Simulation summary

YPt2Ge (P63/mmc), neutral Pt-on-Ge antisite, 32-atom cell, from the pure elements
functional: DFT (r2SCAN)
remark: doubtful
defect formation enthalpy ΔH$_{f}$: 0.75 eV

Y$_{6}$As$_{2}$SbBi$_{3}$ (P-1), neutral antisite Sb on the As sublattice (SbAs), 36-atom cell, from the pure elements
functional: DFT (PBEsol)
defect formation enthalpy ΔH$_{f}$: 0.72 eV

Ti$_{5}$Pt$_{5}$Ge$_{2}$Si$_{3}$ (Imm2), neutral missing Ti atom (VTi) (site 1 of 3), 30-atom cell, from the pure elements
functional: r2SCAN+rVV10+SOC
remark: doubtful: it includes the strain energy of another functional's geometry
defect formation enthalpy ΔH$_{f}$: 4.75 eV

titanium arsenide Ti$_{4}$As$_{3}$ (I-43d), neutral missing As atom (VAs), 28-atom cell, As-rich
functional: rSCAN
remark: doubtful: it includes the strain energy of another functional's geometry
defect formation enthalpy ΔH$_{f}$: 2.97 eV

titanium telluride Ti$_{5}$Te (Cmmm), neutral O interstitial (O$_\text{i}$), 36-atom cell, Ti-rich
functional: r2SCAN+rVV10
defect formation enthalpy ΔH$_{f}$: -5.61 eV

Rb2AgCrCl6 (Fm-3m), neutral Ag-on-Cr antisite, 40-atom cell, from the pure elements
functional: DFT (PBEsol)
remark: doubtful
defect formation enthalpy ΔH$_{f}$: 2.75 eV

Ga$_{4}$PAsSb$_{2}$ (Amm2), neutral P self-interstitial (P$_\text{i}$), 32-atom cell, from the pure elements
functional: SevenNet-0 (machine-learned potential)
defect formation enthalpy ΔH$_{f}$: 1.43 eV

Ge$_{6}$SSe$_{4}$Te (P1), neutral Te self-interstitial (Te$_\text{i}$), 24-atom cell, from the pure elements
functional: WC
remark: doubtful: it includes the strain energy of another functional's geometry
defect formation enthalpy ΔH$_{f}$: 2.57 eV

In2Ga2STe3 (R3m), neutral Te vacancy (next to 6 In), 32-atom cell, from the pure elements
functional: DFT (r2SCAN)
remark: doubtful
defect formation enthalpy ΔH$_{f}$: 1.58 eV

Ge5Si2C (Cm), neutral C vacancy, 32-atom cell, from the pure elements
functional: SevenNet-0 (machine-learned potential)
defect formation enthalpy ΔH$_{f}$: -1.55 eV

TiCo$_{4}$Pt intermetallic (F-43m), neutral missing Pt atom (VPt), 24-atom cell, from the pure elements
functional: TM
remark: doubtful: it includes the strain energy of another functional's geometry
defect formation enthalpy ΔH$_{f}$: 3.55 eV

Ca2LuSbO6 (R-3), neutral O vacancy, 40-atom cell, from the pure elements
functional: DFT (r2SCAN)
defect formation enthalpy ΔH$_{f}$: 4.43 eV